Simulation summary

Q: What does evGW0@r²SCAN give for an ultrathin sheet of PtSn2S6 (R-3, no. 148) (1 layer)?
A: The theoretical smallest direct gap is 4.182 eV.

Q: What does r2SCAN give for Al8AuAgNi2Sr4 (Cm, no. 8)?
A: The density is 4.625 g/cm³, the mean distance to the nearest neighbour is 2.643 Å, the lattice constant a is 8.354 Å, the lattice constant b is 14.68 Å, the lattice constant c is 6.150 Å and the β of the conventional cell is 109.8 °.